Computed values

According to optB88-vdW, molybdenum aluminum oxide (MoAlO2) (space group R-3m) has a calculated band gap of 0.00 eV.

At the DFT-PBEsol level, Ag5PO4Se (space group P4/nmm) shows a calculated band gap of 0.22 eV.

At the DFT-HSE06 level, YPd5Al4 intermetallic (space group P4/mmm) (-0.75% uniaxial strain parallel to [100]) shows a calculated band gap of 0.00 eV.

At the DFT-HSE06 level, Pb6SSe4Te (space group P3m1) ((0001) plane strained biaxially by +2.4%) shows a calculated band gap of 0.67 eV.

According to HSE12, ScCuGa2 intermetallic (space group Cmcm) has a calculated band gap of 0.00 eV.

At the HSE06+D3 level, CHI3 (space group P63) (at 8 GPa) shows a calculated band gap of 2.16 eV.

In the lab, Sb2Te3 (R-3m) shows a band gap of 0.3 eV (300 K). According to optB88-vdW, α-antimony tritelluride has a calculated band gap of 0.17 eV.

According to DFT-HSE06, nickel aluminum fluoride (NiAlF6) (space group R-3) (remark: doubtful: the run may have ended in a false, metastable or unconverged electronic or spin state) has a calculated band gap of 2.27 eV.